Computed values

PBE0-D3(BJ) on r2SCAN+rVV10 geometries predicts that the reaction Si-O + NH3 → Si-NH2 + H-O of one molecule with one Si-O bond in vitreous TiSi₂O₆ (one typical bond, r = 1.61 Å, θ(Si–O–Si) = 134°, nearest neighbors of attacked Si: 4 O, of leaving O: 2 Si) (remark: a learned potential made the glass; the attacked bond doesn't fully break) has a theoretical Eg(Γ) at the transition state of 5.51 eV and a theoretical product-state energy gap of the cell at the Gamma point of 5.81 eV.
PBE0-D3(BJ) on r2SCAN+rVV10 geometries predicts that the reaction La-O + H2 → La-H + H-O of one molecule with one La-O bond in vitreous La₂O₃ (for one 2.31 Å bond chosen as representative, with 5 O around the La under attack and 4 La around the leaving O, at 98°, 103° and 124° to the bond) (remark: a learned potential made the glass; the attacked bond doesn't fully break) has a theoretical Eg(Γ) at the transition state of 5.71 eV and a theoretical product-state energy gap of the cell at the Gamma point of 5.60 eV.
PBE0-D3(BJ) on r2SCAN+rVV10 geometries gives the reaction Si-O + NH3 → Si-NH2 + H-O of one molecule with one Si-O bond in vitreous Hf₂Si₂O₅N₂ (a single Si–O bond of 1.59 Å picked for a low-lying TS, where the attacked Si has 3 O and 1 N neighbours and the leaving O has 1 Si and 1 Hf, inclined at 132° to the bond) (remark: a learned potential made the glass; the highest of 3 saddles) a theoretical Eg(Γ) at the transition state of 5.05 eV.
r2SCAN+rVV10 predicts that the reaction Si-O + HCl → Si-Cl + H-O of one molecule with one Si-O bond in vitreous Si₄O₅N₂ (scissile bond of 1.63 Å chosen to give a low-energy transition structure, attacked Si center bearing 3 O and 1 N, departing O 2-fold coordinated by Si with a bond angle of 131°) (remark: a learned potential made the glass; the attacked bond doesn't fully break) has a theoretical Eg(Γ) at the transition state of 4.06 eV and a theoretical product-state energy gap of the cell at the Gamma point of 4.04 eV.
PBE0-D3(BJ) on r2SCAN+rVV10 geometries predicts that the reaction Zn-O + H2S → Zn-SH + H-O of one molecule with one Zn-O bond in vitreous InGaZnO₄ (at one 2.06 Å bond picked as typical, with the attacked Zn bonded to 5 O, and the leaving O to 1 Ga, 1 Zn and 2 In at angles of 95°, 104° and 125° to the bond) (remark: a learned potential made the glass) has a theoretical gamma-point energy gap of the simulation cell before exposure to the molecule of 3.24 eV.
PBE0-D3(BJ) on r2SCAN+rVV10 geometries gives the reaction As-As + HF → As-F + H-As of one molecule with one As-As bond in vitreous As₂Se₃ (one 2.46 Å bond taken as representative, with the attacked As bonded to 2 Se and 1 As and the leaving As bonded to 2 Se and 1 As at angles of 88° and 105° to the bond) (remark: a learned potential made the glass; the highest of 2 saddles) a theoretical Eg(Γ) at the transition state of 2.55 eV.
PBE0-D3(BJ) on r2SCAN+rVV10 geometries predicts that the reaction Y-O + NH3 → Y-NH2 + H-O of one molecule with one Y-O bond in vitreous Y₂Si₂O₇ (for one 2.3 Å bond chosen as representative, with 7 O around the Y under attack and 4 Y around the leaving O, at 98°, 105° and 125° to the bond) (remark: a learned potential made the glass) has a theoretical gamma-point energy gap of the simulation cell before exposure to the molecule of 6.87 eV and a theoretical Eg(Γ) of the cell in the reactant complex of 6.67 eV.
PBE0-D3(BJ) on r2SCAN+rVV10 geometries predicts that the reaction Si-O + H2 → Si-H + H-O of one molecule with one Si-O bond in amorphous SiO2 of ordinary density, built by bond switching (at one 1.64 Å bond picked for a low transition state, with the attacked Si bonded to 4 O, and the leaving O to 2 Si at an angle of 129° to the bond) (remark: the glass is a bond-switching model) has a theoretical gamma-point energy gap of the simulation cell before exposure to the molecule of 8.31 eV, a theoretical Eg(Γ) of the cell in the reactant complex of 8.36 eV, a theoretical Eg(Γ) at the transition state of 7.72 eV and a theoretical product-state energy gap of the cell at the Gamma point of 8.12 eV.